First-principles data

## monoclinic Hf1 Te3 (space group P2_1/m, #11), calculated at 300 K
r2SCAN+rVV10 results
median free path (heat carriers): 30 nm
median speed (heat carriers): 1.7 km/s
median lifetime (heat carriers): 17 ps

## CuAu-ordered GaAlN2
r2SCAN results
largest shear thickness coupling k2: 1.4 %
largest clamped film e31f: 0.46 C/m²
largest harvesting figure: 2.6 GPa

## rhombohedral Ca3 La1 O6 Rh1 (space group R-3c, #167)
r2SCAN results
highest phonon frequency: 599 cm-1
highest longitudinal phonon frequency at gamma: 599 cm-1
mean phonon frequency: 291 cm-1
Debye temperature of the mean phonon frequency: 559 K
widest phonon gap: 0 cm-1
zero point energy: 54.2 meV/atom

## trigonal Ba1 O2 Sr1 Te2 Zn2 (space group P3m1, #156)
r2SCAN results
energy above hull: 29 meV/atom
cohesive energy: 3.95 eV/atom
density: 5.41 g/cm³
formation energy with spin-orbit coupling: -1.826 eV/atom

## trigonal Ge1 O6 Te1 Zn1 (space group P312, #149)
r2SCAN results
energy of formation: -1.4 eV/atom

## Ag2ZrTeO6 (space group R-3), electrons
r2SCAN + spin-orbit coupling results
highest power factor over relaxation time (300 K): 9.4 ×10¹⁰ W/(m K² s)
highest power factor over relaxation time (600 K): 29 ×10¹⁰ W/(m K² s)
highest power factor over relaxation time (900 K): 53 ×10¹⁰ W/(m K² s)

## Li2CeP2 (space group P-3m1), holes
HSE06 + spin-orbit coupling results
Seebeck coefficient at 600 K (doping 1e+18 per cm³): 738 μV/K
Seebeck coefficient at 600 K (doping 1e+19 per cm³): 540 μV/K
Seebeck coefficient at 600 K (doping 1e+20 per cm³): 347 μV/K
Seebeck coefficient at 600 K (doping 1e+21 per cm³): 186 μV/K

## laurionite-type Ba(OH)I, electron transport
HSE06 + spin-orbit coupling results
highest power factor over relaxation time (with a coefficient of at least 100 microvolt per K, 300 K): 5.4 ×10¹⁰ W/(m K² s)